DFT results

solid In2(C10H22N2O2)(iPr)4 (C10H22N2O2 has SMILES CC(C)(C)N([O-])CCN([O-])C(C)(C)C), hypothetical molecular crystal isostructural with its gallium counterpart, space group P21/c, 4 formula units per primitive cell / r2SCAN+rVV10//rev-vdW-DF2 (remark: the same calculation in rev-vdW-DF2 missed its lab check on differences between like compounds; the real compound may be bridged, and far less volatile) / static sublimation energy (no vibrations) 147.1 kJ/mol / sublimation enthalpy at 298 K (estimated as the static energy minus 2RT) 142.2 kJ/mol
solid Mn(hfac)2(H2O)2, molecular crystal, space group C2/c, 2 formula units per primitive cell, an ordered model of a disordered crystal / r2SCAN+rVV10//rev-vdW-DF2 (remark: the same calculation in rev-vdW-DF2 missed its lab check on differences between like compounds) / static sublimation energy (no vibrations) 207.4 kJ/mol / sublimation enthalpy at 298 K (estimated as the static energy minus 2RT) 202.5 kJ/mol